Computed values

Calculations on tetragonal Ti2MoN3 in No. 139 with a learned potential, on a structure that the potential relaxed and DFT didn't yield a V_MLIP (MLIP-relaxed geometry, not DFT-relaxed) of 9.57 Å³ per atom, a formation energy from a machine-learning potential on its own relaxed structure without DFT relaxation of -1.244 eV atom⁻¹ and an energy relative to competing phases from a machine-learning potential, on a geometry optimized with the potential but not with DFT of 103 meV atom⁻¹.
With r²SCAN, we obtain for hexagonal Hf2GaN in No. 194 a net magnetization of 0.0 Bohr magnetons per atom.
With r²SCAN, we obtain for the (103) surface of LiNiAl2 in P4/mmm (no spin) a workfunction of 4.0 eV.
With PBEsol, we obtain for the (010) surface of orthorhombic ZnSc11N12 in No. 65 a surface formation energy of 1.3 J m⁻².
Calculations on monoclinic K4Ce3O7(O2) in No. 8 with r²SCAN yield a ΔEf of -2.6 eV atom⁻¹.
With an independent-particle absorption spectrum (r²SCAN+U, shifted to HSE06's gap), we obtain for tetragonal LiNiVO4 in No. 91 (gap: HSE06, wavelength: 589, thickness: 500) a calculated absorption onset relative to the band gap of 0.10 eV, a refractive index at 589 nm of 2.26 and a birefringence at a wavelength of 589 nm of 0.004.
Calculations on Ba2Y2Si2O9 in P21/c with r²SCAN0 yield a ΔEf of -3.5 eV atom⁻¹.
Calculations on a neutral missing oxygen atom in rhombohedral AgIn5Hf2(BO3)8 in No. 148 with r²SCAN yield a total magnetic moment change ΔM upon vacancy formation of 0.00 μB.